DFT results

wurtzite ZnO [P63mc], Mo on Zn's site, charge +4 by PBEsol (remark: rough, as a distortion around the defect is nearly unstable) → stretching force constant between Mo and O (the nearest O) 28.8 eV/Å², stretching force constant between Mo and O (the 2nd to 4th nearest O) 27.1 eV/Å²